First-principles data

ZnAl2O4 spinel (Fd-3m) by DFT-r2SCAN -> lattice constant a 8.079 Å, density 4.619 g/cm³, mean distance to the nearest neighbour 1.917 Å, shortest distance from Zn to its first shell of neighbours 1.947 Å, longest distance from Zn to its first shell of neighbours 1.947 Å; vs measured: a = 8.086 Å (spinel, X-ray diffraction), density = 4.55 g/cm³ (gahnite)
V3Cu2 (I4/mmm), at 4 GPa by PBEsol+SOC -> density of states within about 0.2 eV of the Fermi level 0.738 states/eV per atom